We ran PET-OMAD-S (machine-learned potential) on Sc4GaN5 [R-3m] (on the lattice of Sc4InN5) and found that its minimum optical phonon frequency ω_min at the Γ point (imaginary modes negative) is 72.43 cm-1. We ran MACE-MPA-0 (machine-learned potential) on Al8P3NAs4 [R3m] and found that its minimum optical phonon frequency ω_min at the Γ point (imaginary modes negative) is 71.59 cm-1.